1. Sc-Mg compound ScMg2 (C2/m): DFT-r2SCAN volume 23.4 Å³/atom
2. silver fluoride (AgF3) (P6_122): DFT-r2SCAN volume 14.1 Å³/atom
3. Dy2CdGe2 (P4/mbm): DFT-r2SCAN volume 22.1 Å³/atom
4. nickel copper germanide (NiCu5Ge2) (Pbam): DFT-r2SCAN volume 12.1 Å³/atom
5. thallium manganese indium bromide (TlMnInBr4) (P2_1/m): r²SCAN+U+rVV10 volume 32.7 Å³/atom
6. magnesium zirconium sulfide (MgZr4S8) (C2/m): DFT-r2SCAN volume 21.9 Å³/atom
7. rubidium yttrium neptunium sulfide (Rb4Y3NpS8) (R-3m): r²SCAN+rVV10 volume 27.4 Å³/atom
8. iron gold fluoride (FeAuF6) (R-3): r²SCAN+U volume 13.4 Å³/atom